First-principles data

Within r²SCAN+rVV10, LiCrSe2 (space group I41/amd) is found to have a magnetic moment of 0.75 μ_B/atom.
Within HSE06 hybrid DFT, Ga2SbP (space group P-4m2) is found to have a magnetic moment of 0.00 μ_B/atom.
Within r2SCAN meta-GGA, hexagonal CaZn$_{3}$ (space group #194) is found to have a magnetic moment of 0.00 μ_B/atom.
rhombohedral TlNi$_{2}$S$_{3}$ (space group #166) was studied in r²SCAN+rVV10, where its magnetic moment equals 0.00 μ_B/atom.